First-principles data

| compound | symmetry | case | method | remark | result |
|---|---|---|---|---|---|
| indium gallium zinc oxide | P2/m | Sc at the Ga position, Ga and Zn ordered in rows, charge 0 | r2SCAN | such values missed their lab check, which had only other elements | initial-state ΔBE(Ga 2p) vs. defect-free crystal (single atom at r = 3.1 Å from defect center) 0.00 eV; initial-state Zn 2p core-level binding-energy shift relative to the perfect crystal, averaged over 2 atoms 3.2 Å from the defect center 0.03 eV; initial-state Zn 2p core-level binding-energy shift relative to the perfect crystal, averaged over 3 atoms 3.3 Å from the defect center 0.01 eV; initial-state Ga 2p core-level binding-energy shift relative to the perfect crystal, averaged over 2 atoms 3.3 Å from the defect center -0.06 eV; initial-state ΔBE(Zn 2p) vs. defect-free crystal (single atom at r = 3.4 Å from defect center) 0.02 eV; initial-state ΔBE(In 3d) vs. defect-free crystal (single atom at r = 3.7 Å from defect center) 0.00 eV |
| gallium mononitride | - | complex of B at the Ga position and the N vacancy, charge +1 | r2SCAN | such values missed their lab check, which had only other elements | initial-state Ga 2p core-level binding-energy shift relative to the perfect crystal, averaged over 3 atoms 2.6 Å from the defect center 0.75 eV; initial-state Ga 2p core-level binding-energy shift relative to the perfect crystal, averaged over 3 atoms 3.8 Å from the defect center 0.55 eV |
| monoclinic gallium sesquioxide | - | complex of Mg at the Ga position and a Ga self-interstitial, charge +2, on the Ga site with 4 O at 1.84 to 1.87 Å and the Ga site with 6 O at 1.94 to 2.07 Å | r2SCAN | such values missed their lab check, which had only other elements | initial-state ΔBE(Ga 2p) vs. defect-free crystal (single atom at r = 1.1 Å from defect center) 1.48 eV; initial-state ΔBE(Ga 2p) vs. defect-free crystal (single atom at r = 2.0 Å from defect center) 1.22 eV; initial-state ΔBE(Ga 2p) vs. defect-free crystal (single atom at r = 4.2 Å from defect center) 1.21 eV |
| gallium monoarsenide | - | N interstitial defect, charge +1 | r2SCAN | such values missed their lab check, which had only other elements; one k-point can split like atoms by about 0.3 eV | initial-state ΔBE(Ga 2p) vs. defect-free crystal (single atom at r = 1.9 Å from defect center) 0.03 eV; initial-state Ga 2p core-level binding-energy shift relative to the perfect crystal, averaged over 2 atoms 3.3 Å from the defect center 0.07 eV; initial-state Ga 2p core-level binding-energy shift relative to the perfect crystal, averaged over 2 atoms 3.6 Å from the defect center 0.10 eV; initial-state ΔBE(Ga 2p) vs. defect-free crystal (single atom at r = 3.8 Å from defect center) 0.32 eV; initial-state Ga 2p core-level binding-energy shift relative to the perfect crystal, averaged over 2 atoms 4.0 Å from the defect center 0.62 eV; initial-state ΔBE(Ga 2p) vs. defect-free crystal (single atom at r = 4.5 Å from defect center) 0.32 eV |
| CuAu-I ordered In0.5Ga0.5As | - | O at the As position, In and Ga in alternate (001) planes (the real alloy is mostly random), charge +1 | r2SCAN | such values missed their lab check, which had only other elements; one k-point can split like atoms by about 0.3 eV | initial-state ΔBE(Ga 2p) vs. defect-free crystal (single atom at r = 1.9 Å from defect center) 0.32 eV; initial-state In 3d core-level binding-energy shift relative to the perfect crystal, averaged over 2 atoms 2.2 Å from the defect center 0.70 eV; initial-state ΔBE(Ga 2p) vs. defect-free crystal (single atom at r = 3.7 Å from defect center) 0.71 eV; initial-state In 3d core-level binding-energy shift relative to the perfect crystal, averaged over 2 atoms 4.4 Å from the defect center 0.07 eV |
| gallium monophosphide | - | P vacancy, charge +1 | r2SCAN | such values missed their lab check, which had only other elements | initial-state Ga 2p core-level binding-energy shift relative to the perfect crystal, averaged over 2 atoms 2.1 Å from the defect center 0.81 eV; initial-state ΔBE(Ga 2p) vs. defect-free crystal (single atom at r = 2.6 Å from defect center) 0.98 eV; initial-state ΔBE(Ga 2p) vs. defect-free crystal (single atom at r = 2.7 Å from defect center) 1.04 eV; initial-state P 2p core-level binding-energy shift relative to the perfect crystal, averaged over 2 atoms 3.7 Å from the defect center 0.33 eV; initial-state P 2p core-level binding energy shift relative to the pristine crystal, averaged over 4 atoms at 3.8 Å from the defect center (lower value of 2 inequivalent site types at that distance) 0.22 eV; initial-state P 2p core-level binding energy shift relative to the pristine crystal for an atom 3.8 Å from the defect center (higher value of 2 inequivalent site types at that distance) 0.45 eV |